Simulation summary

Np2Tl3NaS6 (No. 12) / r2SCAN+rVV10 / formation energy from the elements -1.27 eV atom⁻¹
Cs4SiS4 (P42/nmc) / r2SCAN+rVV10 / formation energy from the elements -1.40 eV atom⁻¹
AuSrF6 (No. 12) / r²SCAN / formation energy from the elements -2.26 eV atom⁻¹
CaMg2Zn (P4/nmm) / r²SCAN / formation energy from the elements -0.14 eV atom⁻¹
Y6CmO12 (No. 148) / r²SCAN / formation energy from the elements -3.52 eV atom⁻¹
NaTlMoCl6 (P-31c) / r2SCAN+U+rVV10 / formation energy from the elements -1.31 eV atom⁻¹
V3C2P (No. 194) / r²SCAN / formation energy from the elements -0.66 eV atom⁻¹
MoMn2 (Fd-3m) / r²SCAN / formation energy from the elements 0.13 eV atom⁻¹
C14H9ClN2 (No. 4) / r2SCAN+rVV10 / formation energy from the elements 0.02 eV atom⁻¹
C9H20ClO3PV (No. 2) / r2SCAN+rVV10 / formation energy from the elements -0.49 eV atom⁻¹
Pd4La2Sb3As (No. 115) / r²SCAN / formation energy from the elements -0.97 eV atom⁻¹
TaIrMgO6 (No. 102) / r²SCAN / formation energy from the elements -2.17 eV atom⁻¹